DFT results

## GeO2N (Pm)
r²SCAN+rVV10 results
closest N–N contact distance: 1.09 angstrom
Ge–O nearest-neighbor distance: 1.75 angstrom

## tetragonal La2Pd4SbAs3 (P-4m2, no. 115)
r²SCAN results
Pd–As nearest-neighbor distance: 2.46 angstrom
Pd–Sb nearest-neighbor distance: 2.62 angstrom
La–Pd nearest-neighbor distance: 3.30 angstrom

## orthorhombic Ni12SiB5 (Immm, no. 71)
r²SCAN results
closest B–B contact distance: 1.79 angstrom
Ni–B nearest-neighbor distance: 1.98 angstrom
Ni–Si nearest-neighbor distance: 2.34 angstrom

## orthorhombic La5RhIr2 (Cmcm, no. 63)
r²SCAN results
La–Ir nearest-neighbor distance: 2.77 angstrom
La–Rh nearest-neighbor distance: 2.78 angstrom

## monoclinic Tl2Cr2GeSe6 (C2/m, no. 12)
r²SCAN+rVV10 results
Cr–Se nearest-neighbor distance: 2.53 angstrom
Ge–Se nearest-neighbor distance: 2.55 angstrom
Tl–Se nearest-neighbor distance: 3.24 angstrom

## hexagonal VFeB (P-62m, no. 189)
r²SCAN results
Fe–B nearest-neighbor distance: 2.07 angstrom
V–B nearest-neighbor distance: 2.29 angstrom

## rhombohedral Ca2Cu3Si (R-3m, no. 166)
r²SCAN results
Cu–Si nearest-neighbor distance: 2.59 angstrom
Ca–Cu nearest-neighbor distance: 3.02 angstrom

## orthorhombic LaYSe3 (Pmmn, no. 59)
r²SCAN+rVV10 results
Y–Se nearest-neighbor distance: 2.87 angstrom
La–Se nearest-neighbor distance: 2.92 angstrom

## monoclinic LaPtSnSi (P2_1/m, no. 11)
r²SCAN results
Pt–Si nearest-neighbor distance: 2.45 angstrom
Pt–Sn nearest-neighbor distance: 2.69 angstrom
La–Si nearest-neighbor distance: 3.23 angstrom

## monoclinic Pd5Ag2Bi2 (C2/m, no. 12)
r²SCAN results
Pd–Bi nearest-neighbor distance: 2.76 angstrom
Pd–Ag nearest-neighbor distance: 2.77 angstrom

## monoclinic La2Ta3Ge4 (P2_1/c, no. 14)
r²SCAN results
Ta–Ge nearest-neighbor distance: 2.61 angstrom
La–Ge nearest-neighbor distance: 2.97 angstrom

## monoclinic ScOsO4 (P2_1/c, no. 14)
r²SCAN results
Os–O nearest-neighbor distance: 1.93 angstrom
Sc–O nearest-neighbor distance: 2.07 angstrom

## tetragonal Ni2CuZn4 (I4/mmm, no. 139)
r²SCAN results
Cu–Zn nearest-neighbor distance: 2.46 angstrom
Ni–Zn nearest-neighbor distance: 2.46 angstrom

## orthorhombic Sc3Pd4Ge4 (Immm, no. 71)
r²SCAN results
Pd–Ge nearest-neighbor distance: 2.47 angstrom
Sc–Ge nearest-neighbor distance: 2.91 angstrom

## monoclinic CaIrGaSn (C2/m, no. 12)
r²SCAN results
Ir–Ga nearest-neighbor distance: 2.55 angstrom
Ir–Sn nearest-neighbor distance: 2.73 angstrom
Ca–Ir nearest-neighbor distance: 2.99 angstrom

## tetragonal Sc2PdGa2 (P4/mbm, no. 127)
r²SCAN results
closest Ga–Ga contact distance: 2.53 angstrom
Pd–Ga nearest-neighbor distance: 2.60 angstrom
Sc–Ga nearest-neighbor distance: 2.75 angstrom